r²SCAN+rVV10 gives C3S2 in Cmce, No. 64 a net moment of 0.00 μB per atom.
r²SCAN+rVV10 predicts that Pu2Al3Ge3 in Pmmm, No. 47 has a net moment of 0.00 μB per atom.